Task: estimate the rev-vdW-DF2//r²SCAN+rVV10 result for the reaction [C6H6N]* + Ru(PhEt)(Et-chd) → [C6H6N]Ru(PhEt)* + Et-chd (Ru(PhEt)(Et-chd) = (1-ethyl-1,4-cyclohexadiene)(ethylbenzene)ruthenium) at a full inhibitor layer of aniline (bound by aniline → C6H6N* + ½ H2; 1.9 per nm²), less one molecule per cell, on bare Ru(0001) (1.57 nm² cell) (remark: not checked against measurements).
Answer: reaction energy to the fully separated products, referenced to the separated reactants -1.32 eV